First-principles data

The initial uptake of tricarbonyl(trimethylenemethane)ruthenium after the inhibitor butylphosphonic acid (100 Pa; a full layer wherever it stays) on clean Ru(0001) vs. SiOCH modelled as methylated a-SiO2 with 2.8 Si-CH3/nm² and 1.4 OH/nm² (precursor pressure at the surface 10 Pa) was studied in transition-state theory on rev-vdW-DF2//r²SCAN+rVV10 (no better than guessing on published processes) (remark: this method missed its lab check on sticking probabilities; first steps on ideal surfaces, not a film's selectivity; one patch of a glass that a learned potential made; the limits are for a further step that takes 1 s or no time; the slab may have a lower form; this approach missed its lab check on selectivity; uptake on Ru(0001) is rough), where its lower limit of log10 r_uptake(Ru(0001)) − log10 r_uptake(SiOCH) at 150 °C equals -54.6, its lower limit of log10 r_uptake(Ru(0001)) − log10 r_uptake(SiOCH) at 250 °C equals -44.3, its maximum log10 ratio of uptake rates, Ru(0001) over SiOCH, at 150 °C (upper bound) equals -52.2 and its maximum log10 ratio of uptake rates, Ru(0001) over SiOCH, at 250 °C (upper bound) equals -40.6.

(Zn, Hf)-codoped w-AlN with Zn on 12.5% and Hf on 12.5% of cation sites (unstressed, one Al36Zn6Hf6N48 SQS, +P to −P along the lowest unconstrained path located, 48 f.u. switched) was studied in HSE06 on r²SCAN+rVV10 geometries, where its calculated energy gap (at the transition state) equals 2.94 eV.

The reaction O-H* + HfCl4 → O-HfCl3* + HCl (first ligand exchange) on hydroxylated α-Al2O3 substrate, (0001) face, bridging OH site density 15.3 nm⁻² (cell cross-section 1.37 nm² parallel to the surface) was studied in HSE06-D3(BJ)//r²SCAN+rVV10 (remark: not checked against measurements; other bonds change too), where its reaction energy ΔE, separated reactants → separated products equals -2.00 eV, its ΔE_rxn from the separated reactants to the adsorbed products, prior to desorption equals -2.75 eV and its energy cost of desorbing the gaseous product from the surface equals 0.74 eV.

An O atom (bonded to 1 In, 1 Ga and 2 Zn; 3.16 Å from the defect) at an O vacancy holding one H (charge +1; as H on metal; the missing O was bonded to 1 In and 2 Zn; nearest metals Zn at 2.0 Å, In at 2.1 Å, Zn at 2.3 Å, Ga at 2.8 Å and Ga at 3.0 Å) in amorphous InGaZnO4 was studied in LAK on r²SCAN geometries (remark: such values missed their lab check; a learned potential made the glass), where its ¹⁷O NMR quadrupolar coupling parameter C_Q equals -2.27 MHz.

Within CCSD(T)//PBE0-D3(BJ), the gas-phase reaction HfCl4(PH3) → HfCl4 + PH3 (remark: not checked against measurements) is found to have a BDE at 298 K of 38.7 kJ mol⁻¹.

near-interfacial V_O defect with one S atom added, a-HfO2 on a-In2O3 (z = 2.0 Å into amorphous HfO2, with z = 0 at interface 1) was studied in HSE06 (remark: one site in one model), where its total spin magnetisation in charge state +1 equals 1 μB, its shortest bond length of the S atom, to Hf, charge state +1 equals 2.617 Å, its IAO-based partial atomic charge on S at total charge +1 equals -0.24 e and its largest Hirshfeld atomic magnetic moment, on S, in charge state +1 equals 0.51 μB.

O migration by the interstitial mechanism in Os [P63/mmc] (at the highest saddle for diffusion along [001], O next to 3 Os) was studied in r²SCAN, where its shortest oxygen-osmium distance equals 1.85 Å, its d(O–nearest ideal Os site) equals 1.58 Å and its O jump distance equals 1.13 Å.

Within r²SCAN+rVV10, a free-standing (100) film of 6 cation layers cut from antipolar orthorhombic (Pbca) HfO2 (indexed on a 10.0 × 5.2 × 5.0 Å cell, with 1 HF taken up on each face per 26 Å² cell) (remark: not checked against measurements; sensitive to the arrangement of H) is found to have a vacuum-level difference ΔE_vac between the two sides (absolute value) of 0.00 eV and a change in ionization potential relative to the bare film (from the bulk VBM, averaged over both surfaces) of 0.43 eV.

Within ωB97X-D3(BJ), gaseous Se(CF3)Cl (name: chloro(trifluoromethyl)selenium) is found to have a selenium–carbon distance of 1.959 Å, a selenium–chlorine distance of 2.140 Å and an angle subtended at Se by C and Cl of 96 °.

Within r²SCAN+rVV10//rev-vdW-DF2, Si-terminated IrSi(011) slab (axes b < a < c) carrying adsorbed Si2H6 (remark: the same calculation in rev-vdW-DF2 missed its lab check; some starts fell apart, so it may be short-lived) is found to have a chemisorption or physisorption energy (negative if bound) of -0.53 eV and a reaction energy of formation from gaseous SiH4 and gaseous H2 of -0.40 eV.

Within HSE06 on r²SCAN+rVV10 geometries, Sc/Ta co-substituted rutile TiO2 (2 Sc and 2 Ta per 8 f.u., each replacing one Ti) (lowest arrangement found, stress-free, space group Imma) (remark: not checked against measurements) is found to have a calculated energy gap of 3.76 eV.

A neutral N atom on C's site in H-covered 4H-SiC(000-1) (cell cross-section 0.98 nm² parallel to the surface) was studied in rev-vdW-DF2//r²SCAN+rVV10 (remark: r2SCAN+rVV10 missed its lab check; its electronic state is in doubt), where its segregation energy from the fifth atomic layer to the top atomic layer (negative if favourable) equals 0.60 eV.